Computed values

Crystal; Symmetry; Case; Theory; Result
AuAg₁₂Sn₃; Amm2; Zn incorporated on the Sn sublattice (site 1 of 2), 1 out of 6; SOGGA; density of states N(E) averaged over approximately E_F ± 0.4 eV 0.302 states/eV per atom
SrZn₂F₆; P3̄1m; neutral missing Zn atom, periodic cell with 27 atoms; DFT-PBEsol; "total spin magnetic moment of the cell 2 Bohr magnetons; largest local magnetic moment (spin contribution) 0.171 Bohr magnetons"
Ta3MoC4; Pm-3m; -; DFT-PBEsol; enthalpy of formation -0.49 eV/atom
A15 Nb3Pt; Pm-3n; Mo substituting for Pt, 1 in 8; rev-vdW-DF2; density of states N(E) averaged over approximately E_F ± 0.4 eV 1.000 states/eV per atom